{"formula": "Lu4S3O4", "sg": "Amm2, orthorhombic", "xc": "DFT (r2SCAN)", "mean atomic volume [Å³/atom]": 16.0}
{"formula": "In4GaPAs4", "sg": "Cm, monoclinic", "case": "antimony replacing arsenic (site 4 of 4), 8.33% Sb-doped", "xc": "DFT (r2SCAN)", "unit-cell edge length a [Å]": 14.06, "cell parameter along the b axis [Å]": 4.244, "lattice parameter c [Å]": 10.42, "average nearest-neighbor distance at the 4-coordinate dopant site [Å]": 2.739, "volume change per atom [%]": 1.466}
{"formula": "Hf2CoAl3", "sg": "P63/mmc, hexagonal", "case": "neutral hafnium vacancy, vs. pure elements, 36 atoms/cell", "xc": "hybrid DFT (HSE06)", "remark": "doubtful: it includes the strain energy of another functional's geometry", "E_f [eV]": 2.88}
{"formula": "HgSb2", "sg": "I41/amd, tetragonal", "xc": "hybrid DFT (HSE06)", "remark": "doubtful: it includes the strain energy of another functional's geometry", "ΔHf [eV/atom]": 0.12}